According to r2SCAN+rVV10 with independent particles and HSE06's gap, at 589 nm, GeSeS in Pmm2 (gap: HSE06, wavelength: 589, thickness: 500) has a refractive index at 589 nm of 2.69 and a birefringence at 589 nm of 0.417. At the r2SCAN+rVV10 with independent particles and HSE06's gap, at 589 nm level, TlYSe<sub>2</sub> (thallium yttrium selenide) in R-3m (gap: HSE06, wavelength: 589, thickness: 500) shows a refractive index at 589 nm of 2.99 and a birefringence at 589 nm of 0.140. According to r2SCAN+rVV10 with independent particles and HSE06's gap, at 589 nm, β-Ag<sub>2</sub>MoO<sub>4</sub> (gap: HSE06, wavelength: 589, thickness: 500) has a refractive index at 589 nm of 2.30 and a birefringence at 589 nm of 0.000. At the r2SCAN+D4 with independent particles and HSE06's gap, at 589 nm level, LiSbS<sub>2</sub> in Pnma (gap: HSE06, wavelength: 589, thickness: 500) shows a refractive index at 589 nm of 3.05 and a birefringence at 589 nm of 0.325. At the r2SCAN with independent particles and HSE06's gap, at 589 nm level, LiTaNi<sub>2</sub>Sb<sub>2</sub> (lithium tantalum nickel antimonide) in I-42d (gap: HSE06, wavelength: 589, thickness: 500) shows a refractive index at 589 nm of 4.36 and a birefringence at 589 nm of 1.424.